DFT results

[r2SCAN+rVV10] methylated amorphous SiO2 (a model of SiOCH), with 2.8 Si-CH3 and 1.4 OH per nm², carrying the product of O-H* + RuCp2 → O-Ru(C5H5)* + CpH, reaction Ru(C5H5)* + H2 → RuH(C5H5)* + H* (with that H on an atom that held the fragment), A = 1.45 nm² per cell (remark: one patch of a glass that a learned potential made; the slab may have a lower form): atoms-in-molecules (AIM) charge of the reacting O atom at the transition state = -1.46 e, atoms-in-molecules (AIM) charge of the reacting Ru atom at the transition state = 0.70 e
[r2SCAN+rVV10] amorphous HfO2 surface bearing 6.7 OH groups per nm², reaction O-H* + Ru(tmm)(CO)3 → O-Ru(CO)3(tmm·H)* (Ru(tmm)(CO)3 = tricarbonyl(trimethylenemethane)ruthenium) at a full inhibitor layer of aniline (bound by aniline + OH* → C6H6N* + H2O; 4.2 per nm²), less one molecule per cell,, A = 1.19 nm² per cell (remark: one patch of a glass that a learned potential made): atoms-in-molecules (AIM) charge of the reacting O atom at the transition state = -1.29 e, atoms-in-molecules (AIM) charge of the reacting H atom at the transition state = 0.47 e, atoms-in-molecules (AIM) charge of the reacting Ru atom at the transition state = 0.99 e, atoms-in-molecules (AIM) charge of the reacting C atom at the transition state = -0.23 e
[r2SCAN+rVV10] amorphous Al2O3 surface bearing 7.2 OH groups per nm², reaction [C2H3O2]* + Ru(tmm)(CO)3 → [C2H3O2]Ru(tmm)(CO)2* + CO (Ru(tmm)(CO)3 = tricarbonyl(trimethylenemethane)ruthenium) at a full inhibitor layer of acetic acid (bound by AcOH + OH* → C2H3O2* + H2O; 5.4 per nm²), less one molecule per cell,, A = 1.11 nm² per cell (remark: an unconfirmed saddle; one patch of a glass that a learned potential made; the reference layer relaxed to a lower form; the slab has a lower form): atoms-in-molecules (AIM) charge of the reacting O atom at the transition state = -1.23 e, atoms-in-molecules (AIM) charge of the reacting Ru atom at the transition state = 0.91 e, atoms-in-molecules (AIM) charge of the reacting C atom at the transition state = 1.16 e
[r2SCAN+rVV10] amorphous TiO2 surface with 4.1 OH groups per nm² after bis(ethylcyclopentadienyl)ruthenium reacts with O-H* to form O-Ru(EtCp)* and release ethylcyclopentadiene, reaction Ru(EtCp)* + H2 → RuH(EtCp)* + H* (with that H on an atom that held the fragment), A = 1.46 nm² per cell (remark: one patch of a glass that a learned potential made): atoms-in-molecules (AIM) charge of the reacting O atom at the transition state = -1.00 e, atoms-in-molecules (AIM) charge of the reacting Ru atom at the transition state = 0.69 e